When orthorhombic Mg₂InSbN₄ (#31) (temperature: 300, mass of: Sb, mass: 74.9) is calculated with Boltzmann equation in the hybrid HSE06, with Sb's mass set to 74.9, the proportion of lattice thermal conductivity due to interband phonon tunnelling at 300 K (Boltzmann transport, HSE06, modified mass for one element) is 0.32 %, the four-phonon scattering fraction for heat-carrying phonons at 300 K (BTE, HSE06, one element's mass changed) is 2.8 %, the Λ_50% of κ_L accumulation (300 K, BTE, HSE06, one element's mass changed) is 346.9 nm, the κ_L along a at 300 K (HSE06 BTE, one element's mass changed) is 50.65 W m⁻¹ K⁻¹, the lattice thermal conductivity along the b axis at 300 K from the Boltzmann transport equation in HSE06 with the atomic mass of one element changed is 37.09 W m⁻¹ K⁻¹ and the κ_ph parallel to c at 300 K from the Peierls–Boltzmann equation at the HSE06 level, with one element assigned a different mass is 46.05 W m⁻¹ K⁻¹.
We ran Boltzmann equation in the hybrid HSE06, with Ca's mass set to 137.3 on tetragonal CaCu₂O₂ (#92) (temperature: 300, mass of: Ca, mass: 137.3) and found that its proportion of lattice thermal conductivity due to interband phonon tunnelling at 300 K (Boltzmann transport, HSE06, modified mass for one element) is 6.47 %, its four-phonon scattering fraction for heat-carrying phonons at 300 K (BTE, HSE06, one element's mass changed) is 10.3 %, its Λ_50% of κ_L accumulation (300 K, BTE, HSE06, one element's mass changed) is 18.4 nm, its κ_L along a at 300 K (HSE06 BTE, one element's mass changed) is 3.29 W m⁻¹ K⁻¹, its lattice thermal conductivity along the b axis at 300 K from the Boltzmann transport equation in HSE06 with the atomic mass of one element changed is 3.29 W m⁻¹ K⁻¹ and its κ_ph parallel to c at 300 K from the Peierls–Boltzmann equation at the HSE06 level, with one element assigned a different mass is 3.88 W m⁻¹ K⁻¹.
We ran Boltzmann equation in the hybrid HSE06, with Mg's mass set to 112.4 on chalcopyrite MgSnP₂ (temperature: 300, mass of: Mg, mass: 112.4) and found that its proportion of lattice thermal conductivity due to interband phonon tunnelling at 300 K (Boltzmann transport, HSE06, modified mass for one element) is 0.00 %, its four-phonon scattering fraction for heat-carrying phonons at 300 K (BTE, HSE06, one element's mass changed) is 12.0 %, its Λ_50% of κ_L accumulation (300 K, BTE, HSE06, one element's mass changed) is 449.7 nm, its κ_L along a at 300 K (HSE06 BTE, one element's mass changed) is 25.14 W m⁻¹ K⁻¹, its lattice thermal conductivity along the b axis at 300 K from the Boltzmann transport equation in HSE06 with the atomic mass of one element changed is 25.14 W m⁻¹ K⁻¹ and its κ_ph parallel to c at 300 K from the Peierls–Boltzmann equation at the HSE06 level, with one element assigned a different mass is 27.57 W m⁻¹ K⁻¹.
When monoclinic Cu₂CdSnSeS₃ (#8) (temperature: 300, mass of: Sn, mass: 27.0) is calculated with Boltzmann equation in the hybrid HSE06, with Sn's mass set to 27, the proportion of lattice thermal conductivity due to interband phonon tunnelling at 300 K (Boltzmann transport, HSE06, modified mass for one element) is 2.25 %, the four-phonon scattering fraction for heat-carrying phonons at 300 K (BTE, HSE06, one element's mass changed) is 16.9 %, the Λ_50% of κ_L accumulation (300 K, BTE, HSE06, one element's mass changed) is 176.9 nm, the κ_L along a at 300 K (HSE06 BTE, one element's mass changed) is 4.87 W m⁻¹ K⁻¹, the lattice thermal conductivity along the b axis at 300 K from the Boltzmann transport equation in HSE06 with the atomic mass of one element changed is 4.09 W m⁻¹ K⁻¹ and the κ_ph parallel to c at 300 K from the Peierls–Boltzmann equation at the HSE06 level, with one element assigned a different mass is 4.52 W m⁻¹ K⁻¹.
When triclinic WTe₃O₁₂ (#2) (temperature: 300, grain: 20, mass of: O, mass: 64.0) is calculated with Boltzmann equation in the hybrid HSE06, with O's mass set to 64, the proportion of lattice thermal conductivity due to interband phonon tunnelling at 300 K (Boltzmann transport, HSE06, modified mass for one element) is 4.04 %, the four-phonon scattering fraction for heat-carrying phonons at 300 K (BTE, HSE06, one element's mass changed) is 4.1 %, the Λ_50% of κ_L accumulation (300 K, BTE, HSE06, one element's mass changed) is 34.0 nm, the κ_L along a at 300 K (HSE06 BTE, one element's mass changed) is 13.48 W m⁻¹ K⁻¹, the lattice thermal conductivity along the b axis at 300 K from the Boltzmann transport equation in HSE06 with the atomic mass of one element changed is 16.09 W m⁻¹ K⁻¹ and the κ_ph parallel to c at 300 K from the Peierls–Boltzmann equation at the HSE06 level, with one element assigned a different mass is 13.07 W m⁻¹ K⁻¹.
We ran Boltzmann equation in the hybrid HSE06, with Si's mass set to 72.6 on zincblende GeSi (temperature: 300, mass of: Si, mass: 72.6) and found that its proportion of lattice thermal conductivity due to interband phonon tunnelling at 300 K (Boltzmann transport, HSE06, modified mass for one element) is 1.00 %, its four-phonon scattering fraction for heat-carrying phonons at 300 K (BTE, HSE06, one element's mass changed) is 7.0 %, its Λ_50% of κ_L accumulation (300 K, BTE, HSE06, one element's mass changed) is 367.1 nm, its κ_L along a at 300 K (HSE06 BTE, one element's mass changed) is 82.70 W m⁻¹ K⁻¹, its lattice thermal conductivity along the b axis at 300 K from the Boltzmann transport equation in HSE06 with the atomic mass of one element changed is 82.70 W m⁻¹ K⁻¹ and its κ_ph parallel to c at 300 K from the Peierls–Boltzmann equation at the HSE06 level, with one element assigned a different mass is 82.70 W m⁻¹ K⁻¹.
We ran Boltzmann equation in the hybrid HSE06, with Mg's mass set to 86.6 on tetragonal AgMg₂GaS₄ (#121) (temperature: 300, mass of: Mg, mass: 86.6) and found that its proportion of lattice thermal conductivity due to interband phonon tunnelling at 300 K (Boltzmann transport, HSE06, modified mass for one element) is 2.20 %, its four-phonon scattering fraction for heat-carrying phonons at 300 K (BTE, HSE06, one element's mass changed) is 26.1 %, its Λ_50% of κ_L accumulation (300 K, BTE, HSE06, one element's mass changed) is 93.4 nm, its κ_L along a at 300 K (HSE06 BTE, one element's mass changed) is 3.92 W m⁻¹ K⁻¹, its lattice thermal conductivity along the b axis at 300 K from the Boltzmann transport equation in HSE06 with the atomic mass of one element changed is 3.92 W m⁻¹ K⁻¹ and its κ_ph parallel to c at 300 K from the Peierls–Boltzmann equation at the HSE06 level, with one element assigned a different mass is 4.12 W m⁻¹ K⁻¹.
We ran Boltzmann equation in the hybrid HSE06, with Hf's mass set to 88.9 on Y2HfO5 (Cmcm) (temperature: 300, mass of: Hf, mass: 88.9) and found that its proportion of lattice thermal conductivity due to interband phonon tunnelling at 300 K (Boltzmann transport, HSE06, modified mass for one element) is 3.41 %, its four-phonon scattering fraction for heat-carrying phonons at 300 K (BTE, HSE06, one element's mass changed) is 5.4 %, its Λ_50% of κ_L accumulation (300 K, BTE, HSE06, one element's mass changed) is 63.6 nm, its κ_L along a at 300 K (HSE06 BTE, one element's mass changed) is 12.89 W m⁻¹ K⁻¹, its lattice thermal conductivity along the b axis at 300 K from the Boltzmann transport equation in HSE06 with the atomic mass of one element changed is 9.67 W m⁻¹ K⁻¹ and its κ_ph parallel to c at 300 K from the Peierls–Boltzmann equation at the HSE06 level, with one element assigned a different mass is 15.13 W m⁻¹ K⁻¹.
We ran Boltzmann equation in the hybrid HSE06, with Ca's mass set to 112.4 on tetragonal CaCu₂O₄ (#88) (temperature: 300, mass of: Ca, mass: 112.4) and found that its proportion of lattice thermal conductivity due to interband phonon tunnelling at 300 K (Boltzmann transport, HSE06, modified mass for one element) is 2.82 %, its four-phonon scattering fraction for heat-carrying phonons at 300 K (BTE, HSE06, one element's mass changed) is 4.3 %, its Λ_50% of κ_L accumulation (300 K, BTE, HSE06, one element's mass changed) is 66.6 nm, its κ_L along a at 300 K (HSE06 BTE, one element's mass changed) is 9.86 W m⁻¹ K⁻¹, its lattice thermal conductivity along the b axis at 300 K from the Boltzmann transport equation in HSE06 with the atomic mass of one element changed is 9.86 W m⁻¹ K⁻¹ and its κ_ph parallel to c at 300 K from the Peierls–Boltzmann equation at the HSE06 level, with one element assigned a different mass is 13.13 W m⁻¹ K⁻¹.
We ran Boltzmann equation in the hybrid HSE06, with In's mass set to 65.4 on orthorhombic ZnInAsTe (#31) (temperature: 300, mass of: In, mass: 65.4) and found that its proportion of lattice thermal conductivity due to interband phonon tunnelling at 300 K (Boltzmann transport, HSE06, modified mass for one element) is 0.67 %, its four-phonon scattering fraction for heat-carrying phonons at 300 K (BTE, HSE06, one element's mass changed) is 11.9 %, its Λ_50% of κ_L accumulation (300 K, BTE, HSE06, one element's mass changed) is 156.3 nm, its κ_L along a at 300 K (HSE06 BTE, one element's mass changed) is 11.89 W m⁻¹ K⁻¹, its lattice thermal conductivity along the b axis at 300 K from the Boltzmann transport equation in HSE06 with the atomic mass of one element changed is 10.04 W m⁻¹ K⁻¹ and its κ_ph parallel to c at 300 K from the Peierls–Boltzmann equation at the HSE06 level, with one element assigned a different mass is 10.12 W m⁻¹ K⁻¹.
We ran Boltzmann equation in the hybrid HSE06, with Li's mass set to 63.5 on wurtz-stannite Li₂CdSnS₄ (temperature: 300, mass of: Li, mass: 63.5) and found that its proportion of lattice thermal conductivity due to interband phonon tunnelling at 300 K (Boltzmann transport, HSE06, modified mass for one element) is 2.59 %, its four-phonon scattering fraction for heat-carrying phonons at 300 K (BTE, HSE06, one element's mass changed) is 12.8 %, its Λ_50% of κ_L accumulation (300 K, BTE, HSE06, one element's mass changed) is 121.5 nm, its κ_L along a at 300 K (HSE06 BTE, one element's mass changed) is 6.19 W m⁻¹ K⁻¹, its lattice thermal conductivity along the b axis at 300 K from the Boltzmann transport equation in HSE06 with the atomic mass of one element changed is 3.57 W m⁻¹ K⁻¹ and its κ_ph parallel to c at 300 K from the Peierls–Boltzmann equation at the HSE06 level, with one element assigned a different mass is 5.62 W m⁻¹ K⁻¹.
We ran Boltzmann equation in the hybrid HSE06, with Rb's mass set to 7 on orthorhombic RbErZnSe₃ (#63) (temperature: 300, mass of: Rb, mass: 7.0) and found that its proportion of lattice thermal conductivity due to interband phonon tunnelling at 300 K (Boltzmann transport, HSE06, modified mass for one element) is 5.41 %, its four-phonon scattering fraction for heat-carrying phonons at 300 K (BTE, HSE06, one element's mass changed) is 12.2 %, its Λ_50% of κ_L accumulation (300 K, BTE, HSE06, one element's mass changed) is 24.3 nm, its κ_L along a at 300 K (HSE06 BTE, one element's mass changed) is 3.35 W m⁻¹ K⁻¹, its lattice thermal conductivity along the b axis at 300 K from the Boltzmann transport equation in HSE06 with the atomic mass of one element changed is 0.46 W m⁻¹ K⁻¹ and its κ_ph parallel to c at 300 K from the Peierls–Boltzmann equation at the HSE06 level, with one element assigned a different mass is 2.32 W m⁻¹ K⁻¹.
When orthorhombic MgSnN₂ (temperature: 300, grain: 20, mass of: Mg, mass: 65.4) is calculated with Boltzmann equation in the hybrid HSE06, with Mg's mass set to 65.4, the proportion of lattice thermal conductivity due to interband phonon tunnelling at 300 K (Boltzmann transport, HSE06, modified mass for one element) is 0.38 %, the four-phonon scattering fraction for heat-carrying phonons at 300 K (BTE, HSE06, one element's mass changed) is 3.1 %, the Λ_50% of κ_L accumulation (300 K, BTE, HSE06, one element's mass changed) is 235.6 nm, the κ_L along a at 300 K (HSE06 BTE, one element's mass changed) is 50.77 W m⁻¹ K⁻¹, the lattice thermal conductivity along the b axis at 300 K from the Boltzmann transport equation in HSE06 with the atomic mass of one element changed is 46.17 W m⁻¹ K⁻¹ and the κ_ph parallel to c at 300 K from the Peierls–Boltzmann equation at the HSE06 level, with one element assigned a different mass is 56.05 W m⁻¹ K⁻¹.
When wurtzite MgTe (temperature: 300, mass of: Mg, mass: 39.3) is calculated with Boltzmann equation in the hybrid HSE06, with Mg's mass set to 39.3, the proportion of lattice thermal conductivity due to interband phonon tunnelling at 300 K (Boltzmann transport, HSE06, modified mass for one element) is 0.21 %, the four-phonon scattering fraction for heat-carrying phonons at 300 K (BTE, HSE06, one element's mass changed) is 22.7 %, the Λ_50% of κ_L accumulation (300 K, BTE, HSE06, one element's mass changed) is 111.4 nm, the κ_L along a at 300 K (HSE06 BTE, one element's mass changed) is 12.11 W m⁻¹ K⁻¹, the lattice thermal conductivity along the b axis at 300 K from the Boltzmann transport equation in HSE06 with the atomic mass of one element changed is 12.11 W m⁻¹ K⁻¹ and the κ_ph parallel to c at 300 K from the Peierls–Boltzmann equation at the HSE06 level, with one element assigned a different mass is 13.30 W m⁻¹ K⁻¹.
We ran Boltzmann equation in the hybrid HSE06, with Hg's mass set to 65.4 on Cu2HgSiSeS3 (Cm) (temperature: 300, mass of: Hg, mass: 65.4) and found that its proportion of lattice thermal conductivity due to interband phonon tunnelling at 300 K (Boltzmann transport, HSE06, modified mass for one element) is 5.14 %, its four-phonon scattering fraction for heat-carrying phonons at 300 K (BTE, HSE06, one element's mass changed) is 17.2 %, its Λ_50% of κ_L accumulation (300 K, BTE, HSE06, one element's mass changed) is 85.1 nm, its κ_L along a at 300 K (HSE06 BTE, one element's mass changed) is 3.07 W m⁻¹ K⁻¹, its lattice thermal conductivity along the b axis at 300 K from the Boltzmann transport equation in HSE06 with the atomic mass of one element changed is 2.78 W m⁻¹ K⁻¹ and its κ_ph parallel to c at 300 K from the Peierls–Boltzmann equation at the HSE06 level, with one element assigned a different mass is 2.23 W m⁻¹ K⁻¹.
We ran Boltzmann equation in the hybrid HSE06, with Hg's mass set to 65 on Cu2HgSiTe2Se2 (Fmm2) (temperature: 300, mass of: Hg, mass: 65.0) and found that its proportion of lattice thermal conductivity due to interband phonon tunnelling at 300 K (Boltzmann transport, HSE06, modified mass for one element) is 9.54 %, its four-phonon scattering fraction for heat-carrying phonons at 300 K (BTE, HSE06, one element's mass changed) is 30.6 %, its Λ_50% of κ_L accumulation (300 K, BTE, HSE06, one element's mass changed) is 40.1 nm, its κ_L along a at 300 K (HSE06 BTE, one element's mass changed) is 1.51 W m⁻¹ K⁻¹, its lattice thermal conductivity along the b axis at 300 K from the Boltzmann transport equation in HSE06 with the atomic mass of one element changed is 1.27 W m⁻¹ K⁻¹ and its κ_ph parallel to c at 300 K from the Peierls–Boltzmann equation at the HSE06 level, with one element assigned a different mass is 1.23 W m⁻¹ K⁻¹.